Calculated properties

harmonic transition-state theory on r2SCAN+rVV10//rev-vdW-DF2 run on SiCl4* → SiCl3* + Cl* on Co/Si-terminated CoSi(100) with 1.9 (EtCp) per nm² already adsorbed, A = 1.56 nm² (remark: the same calculation in rev-vdW-DF2 missed its lab check on clean surfaces' barriers; any barrier to entering the layer is left out; DFT didn't follow the whole path; the slab's lower magnetic state isn't used; may be too fast, as any rise to the separated fragments isn't counted) finished: log10 of the reactive sticking coefficient at 300 °C, neglecting site blocking by the layer = -2.4
harmonic transition-state theory on rev-vdW-DF2 run on Cp2MoH2(ads) → CpMoH2(ads) + Cp(ads) on Mo(110) with 11.4 O/nm² preadsorbed, A = 1.75 nm² (remark: this method missed its lab check on clean surfaces' barriers; the layer has a lower arrangement that the search missed; the barrier may be far too high, as the path may not begin at the reactant's lowest pose; the saddle has no imaginary mode on a rigid slab; the layer rearranges into a higher form than its reference, and a lower one may exist; may be too fast, as any rise to the separated fragments isn't counted) finished: log10 of the reactive sticking coefficient at 300 °C, neglecting site blocking by the layer = 0.0
harmonic transition-state theory on optB88-vdW//rev-vdW-DF2 run on the reaction HCOOH* → HCOO* + H* on Ru(0001) precovered with 1.9 chd per nm², 1.59 nm² cell, chd: 1,3-cyclohexadiene (remark: the same calculation in rev-vdW-DF2 missed its lab check on clean surfaces' barriers; any barrier to entering the layer is left out) finished: log10 of the reactive sticking coefficient at 300 °C, neglecting site blocking by the layer = 0.0
harmonic transition-state theory on rev-vdW-DF2 run on Mo(PF3)6(ads) → Mo(PF3)5(ads) + PF3(ads) on Mo3Si(110) with Si termination (remark: this method missed its lab check on barriers) finished: log₁₀ of the surface reaction probability per collision from the gas phase at 300 °C = -12.1
harmonic transition-state theory on RPBE//rev-vdW-DF2 run on elementary step Si2Cl6* → SiCl2SiCl3* + Cl* on the Si termination of NbSi2(10-12) at 5.2 nm⁻² Br precoverage, A = 1.53 nm² (remark: DFT didn't follow the whole path; may be too fast, as any rise to the separated fragments isn't counted) finished: log10 of the reactive sticking coefficient at 300 °C, neglecting site blocking by the layer = -23.5
harmonic transition-state theory on rev-vdW-DF2 run on splitting of surface-bound WOCl4 into adsorbed WOCl3 and one chlorine adatom on the silicon-terminated (112) face of tetragonal WSi2 precovered with 12.1 oxygen atoms per square nanometer, A = 1.24 nm² (remark: this method missed its lab check on clean surfaces' barriers; the barrier may be far too high, as the path may not begin at the reactant's lowest pose; the surface itself rearranges; the layer rearranges into a higher form than its reference, and a lower one may exist; may include a further rebuilding of the surface; a lower path, on which other bonds change too, may exist) finished: log10 of the reactive sticking coefficient at 300 °C, neglecting site blocking by the layer = -8.4
harmonic transition-state theory on optB88-vdW//rev-vdW-DF2 run on the reaction Rh(cod)(Cp)* → Rh(Cp)* + cod* on Rh(211) precovered with 7.3 CO per nm², 1.78 nm² cell, cod: 1,5-cyclooctadiene (remark: the same calculation in rev-vdW-DF2 missed its lab check on clean surfaces' barriers; the barrier may be far too high, as the path may not begin at the reactant's lowest pose; DFT didn't follow the whole path; may be too fast, as any rise to the separated fragments isn't counted) finished: log10 of the reactive sticking coefficient at 300 °C, neglecting site blocking by the layer = 0.0
harmonic transition-state theory on RPBE//rev-vdW-DF2 run on reaction AlH3(N(CH3)3)* → AlH3* + N(CH3)3* on Al/Ni-terminated NiAl(110) precovered with 2.4 dmap per nm², 1.64 nm² cell, dmap: 1-dimethylamino-2-propoxide (remark: the layer has a lower arrangement that the search missed; the barrier may be far too high, as the path may not begin at the reactant's lowest pose; any barrier to entering the layer is left out; may be too fast, as any rise to the separated fragments isn't counted) finished: log10 of the reactive sticking coefficient at 300 °C, neglecting site blocking by the layer = -10.5
harmonic transition-state theory on optB88-vdW//rev-vdW-DF2 run on splitting of surface-bound SiCl4 into adsorbed SiCl3 and one chlorine adatom on the silicon-terminated (112) face of tetragonal MoSi2 precovered with 14.5 fluorine atoms per square nanometer, A = 1.24 nm² (remark: the same calculation in rev-vdW-DF2 missed its lab check on clean surfaces' barriers; the layer has a lower arrangement that the search missed; the saddle has no imaginary mode on a rigid slab; the surface itself rearranges; may include a further rebuilding of the surface; the saddle is mainly another motion than the bond's breaking; may be too fast, as any rise to the separated fragments isn't counted) finished: log10 of the reactive sticking coefficient at 300 °C, neglecting site blocking by the layer = -26.5
harmonic transition-state theory on r2SCAN+rVV10//rev-vdW-DF2 run on the reaction HCOOH* → COOH* + H* on Ir(111) precovered with 3.1 acac per nm², 1.61 nm² cell, acac: acetylacetonate (remark: the same calculation in rev-vdW-DF2 missed its lab check on clean surfaces' barriers; the layer has a lower arrangement that the search missed; counts from the reactant's rearranged layer; the top may be too high, as its layer is in a higher form than the reactant's; the search may have missed a lower arrangement of the layer; any barrier to entering the layer is left out) finished: log10 of the reactive sticking coefficient at 300 °C, neglecting site blocking by the layer = -1.2
harmonic transition-state theory on rev-vdW-DF2 run on elementary step Ta(CH3)3Cl2* → Ta(CH3)3Cl* + Cl* on the Al termination of Al3Ta(110) at 17.9 nm⁻² Ta precoverage, A = 1.4 nm² (remark: this method missed its lab check on clean surfaces' barriers; may be too fast, as any rise to the separated fragments isn't counted) finished: log₁₀ of the surface reaction probability per collision from the gas phase at 300 °C = 0.0
harmonic transition-state theory on r2SCAN+rVV10//rev-vdW-DF2 run on surface reaction Co(CH2CHCH2)(CO)3* → Co(CH2CHCH)(CO)3* + H* over Si-terminated CoSi2(111) with a preadsorbed H density of 8.1 per nm², A = 1.49 nm² (remark: the same calculation in rev-vdW-DF2 missed its lab check on clean surfaces' barriers; the layer has a lower arrangement that the search missed; the barrier may be far too high, as the path may not begin at the reactant's lowest pose; any barrier to entering the layer is left out; may be too fast, as any rise to the separated fragments isn't counted) finished: log10 of the reactive sticking coefficient at 300 °C, neglecting site blocking by the layer = -1.2
harmonic transition-state theory on rev-vdW-DF2 run on dissociation of adsorbed IrCl(CO)3 into adsorbed Ir(CO)3 and adsorbed Cl on the Si-terminated (011) surface of IrSi (b < a < c setting) precovered with 19.1 Ir per nm², A = 1.57 nm² (remark: this method missed its lab check on clean surfaces' barriers; may be too fast, as any rise to the separated fragments isn't counted) finished: log₁₀ of the surface reaction probability per collision from the gas phase at 300 °C = 0.0
harmonic transition-state theory on rev-vdW-DF2 run on reaction Cu(Me-amd)* → Cu* + Me-amd* on Al-terminated θ-CuAl2(001) precovered with 16.4 H per nm², 1.46 nm² cell, Me-amd: N,N'-dimethylacetamidinate (remark: this method missed its lab check on clean surfaces' barriers; the saddle has no imaginary mode on a rigid slab; the surface itself rearranges; the layer rearranges into a higher form than its reference, and a lower one may exist; the search may have missed a lower arrangement of the layer; may include a further rebuilding of the surface; may be too fast, as any rise to the separated fragments isn't counted) finished: log10 of the reactive sticking coefficient at 300 °C, neglecting site blocking by the layer = 0.0
harmonic transition-state theory on RPBE//rev-vdW-DF2 run on Al(CH3)2Cl* → Al(CH3)2* + Cl* elementary reaction on Al-terminated RuAl ((100) facet) with 2.5 ethylcyclopentadienyl groups per nm² preadsorbed, A = 1.61 nm² (remark: the saddle has no imaginary mode on a rigid slab; the layer rearranges into a higher form than its reference, and a lower one may exist; the search may have missed a lower arrangement of the layer; any barrier to entering the layer is left out; may be too fast, as any rise to the separated fragments isn't counted) finished: log10 of the reactive sticking coefficient at 300 °C, neglecting site blocking by the layer = -16.6
harmonic transition-state theory on optB88-vdW//rev-vdW-DF2 run on reaction AlH3(N(CH3)3)* → AlH2(N(CH3)3)* + H* on Al-terminated γ-TiAl(110) precovered with 8.8 CH3 per nm², A = 1.37 nm² (remark: the same calculation in rev-vdW-DF2 missed its lab check on clean surfaces' barriers; the surface itself rearranges; counts from the reactant's rearranged layer; the search may have missed a lower arrangement of the layer; may include a further rebuilding of the surface; the layer is metastable; may be too fast, as any rise to the separated fragments isn't counted) finished: log10 of the reactive sticking coefficient at 300 °C, neglecting site blocking by the layer = -0.1
harmonic transition-state theory on RPBE//rev-vdW-DF2 run on reaction Ti(N(CH3)2)4* → Ti(CH3NCH2)(N(CH3)2)3* + H* on Si-terminated C54-TiSi2(111) precovered with 13.2 H per nm², A = 1.82 nm² (remark: the layer has a lower arrangement that the search missed; the surface itself rearranges; counts from the reactant's rearranged layer; the search may have missed a lower arrangement of the layer; may include a further rebuilding of the surface; any barrier to entering the layer is left out; may be too fast, as any rise to the separated fragments isn't counted) finished: log10 of the reactive sticking coefficient at 300 °C, neglecting site blocking by the layer = -32.4
harmonic transition-state theory on optB88-vdW//rev-vdW-DF2 run on breakup of surface-bound SiH3I into an adsorbed SiH2I fragment and one hydrogen adatom on the scandium/silicon-terminated (010) face of ScSi (c the shortest axis, b the longest) (remark: the same calculation in rev-vdW-DF2 missed its lab check on barriers; the path may rise further; the barrier may be far too high, as the path may not begin at the reactant's lowest pose; it probably has a faster way to split; only an estimate, as no saddle converged) finished: log₁₀ of the surface reaction probability per collision from the gas phase at 300 °C = 0.0
harmonic transition-state theory on RPBE//rev-vdW-DF2 run on reaction Ni(CH2CHCH2)(Cp)* → Ni(CH2CHCH)(Cp)* + H* on Ni/Si-terminated NiSi(111) precovered with 5.2 Cl per nm², A = 1.16 nm² (remark: the layer rearranges into a higher form than its reference, and a lower one may exist; the search may have missed a lower arrangement of the layer; the barrier may be too low, as DFT didn't follow the whole path; any barrier to entering the layer is left out; may be too fast, as any rise to the separated fragments isn't counted) finished: log10 of the reactive sticking coefficient at 300 °C, neglecting site blocking by the layer = -19.9